First-principles data

With r²SCAN, we obtain for PbCaK2I6 [Fm-3m, No. 225] an effective mass of electrons of 0.36 m0.
With GGA-PBEsol, we obtain for CuSr2O2I [R-3m, No. 166] (-0.8% (0001) biaxial strain) a strain energy per atom of 1.115 meV/atom and an average in-plane stress (tensile positive) of -0.822 GPa.
Calculations on MoTaCN [P3m1, No. 156] with HSE yield a calculated energy gap of 0.00 eV.
With optPBE-vdW, we obtain for Fe2TaAl5Ti [Cm, No. 8] a total magnetic moment per atom of 0.18 Bohr magnetons per atom.
Calculations on Ga5Cu2Ti [I4/mmm, No. 139] (+1% (001) biaxial strain) with GGA-PBEsol yield a density of electronic states g(E) within roughly 0.2 eV on either side of the Fermi level of 0.308 states/eV per atom, a strain energy per atom of 1.026 meV/atom and an average in-plane stress (tensile positive) of 1.129 GPa.
Calculations on Pb4STe3 [R3m, No. 160] with r²SCAN yield an atomic volume of 34.1 A^3/atom.
Calculations on CuGdMg2 [I4/mmm, No. 139] with HSE yield a polycrystalline longitudinal sound velocity of 3.540 km s⁻¹, a transverse elastic wave velocity in the polycrystal of 1.697 km s⁻¹ and a Debye temperature from elastic constants of 205.0 K.
Calculations on Mg6Te5Se [C2/m, No. 12] with r²SCAN (remark: doubtful) yield a reciprocal of the direction-averaged inverse hole effective mass of 0.350 m0.
Calculations on Sn4Ti2SrBaO12 [I4mm, No. 107] (+2% (001) biaxial strain) with GGA-PBEsol yield a strain perpendicular to the (001) plane of -2.570 %.
Calculations on Zn3NaAgO4 [Cm, No. 8] with EV93 yield a calculated minimum vertical band gap of 0.705 eV.
With r²SCAN, we obtain for Si3Ge5O16 [P1, No. 1] (pressurized to 3 GPa) an effective mass of electrons of 0.45 m0.
With SCAN+rVV10, we obtain for C3IN [P21/m, No. 11] an effective mass of electrons of 0.85 m0.
Calculations on CoLaSb [I41md, No. 109] with r²SCAN yield a formation energy per atom of -0.61 eV per atom.
Calculations on TaCs2OBr5 [I4mm, No. 107] (constrained to the Cs2TaOCl5 lattice) with GW (G₀W₀@HSE06) yield a calculated minimum vertical band gap of 4.512 eV.
Calculations on Ti2FeIr2PdAl2 [P-4m2] with r²SCAN yield a formation energy per atom of -0.86 eV per atom.
With SevenNet-l3i5 (machine-learned potential), we obtain for vacancy-ordered double perovskite Rb2SeBr6 (-2.4% axial strain in the [111] direction) an atomic volume of 35.3 A^3/atom.
With HSEsol, we obtain for SnFe3 [P63/mmc, No. 194] (+1% (10-10) biaxial strain) a calculated energy gap of 0.00 eV.
Calculations on OsBaGeO6 [P-31c, No. 163] with r²SCAN yield a formation energy per atom of -1.86 eV per atom.
With PBEsol+D3(BJ), we obtain for Sr6CTeCl6 [P4/mmm, No. 123] (remark: doubtful: it includes the strain energy of another functional's geometry) a formation energy per atom of -1.81 eV per atom.
With GGA-PBEsol, we obtain for Ir3RuO8 [Immm] (+1% uniaxial strain along [100]) an atomic volume of 10.5 A^3/atom.
Calculations on PtTiSe2Te2 [P3m1, No. 156] (-1.5% axial strain in the [1-100] direction) with rev-vdW-DF2 yield an atomic volume of 24.1 A^3/atom.
Calculations on Na9NTe3 [Pm-3m, No. 221] with HSE yield a calculated minimum vertical band gap of 1.586 eV.
Calculations on CuPdHf [I4mm, No. 107] (-1.5% biaxial strain parallel to (110), zero out-of-plane strain) with HSE yield a density of electronic states g(E) within roughly 0.2 eV on either side of the Fermi level of 0.280 states/eV per atom, an average v_F of 6.598 10⁵ m/s, a strain energy per atom of 9.380 meV/atom and an average in-plane stress (tensile positive) of -6.507 GPa.
With evGW0@r2SCAN, we obtain for HgCdTl4Si2Te8 [P-42m, No. 111] (remark: doubtful) an extinction coefficient k at 589 nm of 0.565.